Computed values

Calculations on FrFe2S3 (francium iron sulfide) (#63) with r²SCAN+rVV10 yield an energy above hull of 0.0 meV/atom, a density of 4.64 g/cm³ and a formation energy with spin-orbit coupling of -0.932 eV/atom. Calculations on ordered MgBr0.5Cl1.5 (#166) with HSE06 yield a calculated least direct gap of 6.52 eV and a calculated band gap with spin-orbit coupling of 6.45 eV. Calculations on BaTiO3 (barium titanium oxide) (#15) with r²SCAN shifted to the HSE06 gap yield a refractive index at long wavelengths of 1.98, an electronic permittivity of 3.92, a refractive index at 589 nm of 2.03, a birefringence at long wavelengths of 0.088, a birefringence at 589 nm of 0.097 and a Abbe number of 31. Experiment gives BaTiO3 (P4mm) a refractive index of 2.49 (at 514 nm) and an electronic permittivity of 5.4. Experiment gives BaTiO3 (tetragonal, P4mm) a size of the birefringence of 0.073 (single crystal, 293 K, average of four crystals, optically negative). With r2SCAN, we obtain for YCoGe (yttrium cobalt germanide) (#129) a states at the Fermi level of 0.32 per eV per atom. With r²SCAN+rVV10 shifted to the HSE06 gap, we obtain for RaSiAs2 (#122) a refractive index at 589 nm (across c) of 3.90 and a refractive index at 589 nm (along c) of 3.44. Calculations on SrCuSn2 (Cmcm) with r2SCAN yield an elastic constant (C11) of 68.5 GPa, an elastic constant (C12) of 33.3 GPa, an elastic constant (C13) of 38.2 GPa, an elastic constant (C22) of 106 GPa, an elastic constant (C23) of 47.3 GPa and an elastic constant (C33) of 92.3 GPa. Calculations on RbCaTiBr6 (rubidium calcium titanium bromide) (#15) with r²SCAN+U+rVV10 yield a formation energy of -1.83 eV/atom. Calculations on Tl4Ce3MnS8 (R-3m) with r²SCAN+rVV10 yield a calculated band gap of 0.00 eV. With r2SCAN, we obtain for Mg2TaNb3N6 (C2/m) a states at the Fermi level per eV per atom of its element (Ta 5d) of 0.047, a states at the Fermi level per eV per atom of its element (Nb 4d) of 0.26 and a states at the Fermi level per eV per atom of its element (N 2p) of 0.040. Calculations on SrPdSn intermetallic (#62) with r2SCAN yield a field gradient Vzz (Sr) of 2.99 ×10²¹ V/m², a field gradient's asymmetry (Sr) of 0.28, a quadrupole coupling size (Sr) of 22.0 MHz, a highest NQR line (Sr) of 3.65 MHz, a field gradient Vzz (Pd) of 7.89 ×10²¹ V/m² and a field gradient's asymmetry (Pd) of 0.18. With r2SCAN, we obtain for Fr3LaSb2O6 (#164) a field gradient Vzz (La) of 2.99 ×10²¹ V/m², a field gradient's asymmetry (La) of 0.00, a quadrupole coupling size (La) of 14.9 MHz, a highest NQR line (La) of 3.19 MHz, a field gradient Vzz (Sb) of -28.6 ×10²¹ V/m² and a field gradient's asymmetry (Sb) of 0.00. Calculations on MoBr2Cl (Pmmn) with r²SCAN+U+rVV10 shifted to the HSE06 gap yield a refractive index at 589 nm (along a) of 2.40, a refractive index at 589 nm (along b) of 2.14 and a refractive index at 589 nm (along c) of 2.20. Calculations on ScNiAl2 intermetallic (#63) with r2SCAN yield a reflectance (450 nm) of 49 %, a reflectance (550 nm) of 54 %, a reflectance (633 nm) of 56 % and a reflectance (650 nm) of 57 %. With r²SCAN+U, we obtain for CrP2O6 (#15) a field gradient Vzz (Cr) of 3.67 ×10²¹ V/m², a field gradient's asymmetry (Cr) of 0.10, a quadrupole coupling size (Cr) of 13.3 MHz, a highest NQR line (Cr) of 6.67 MHz, a field gradient Vzz (P) of -6.54 ×10²¹ V/m² and a field gradient's asymmetry (P) of 0.65. With r2SCAN, we obtain for Sc2Fe3Sn (P63/mmc) a permittivity at 633 nm (ε1) of -2.5 and a permittivity at 633 nm (ε2) of 19. With r2SCAN, we obtain for ScWN3 (scandium tungsten nitride) (#161) a hole mass (in the ab plane) of 1.9 m_e and a hole mass (along c) of 1.7 m_e.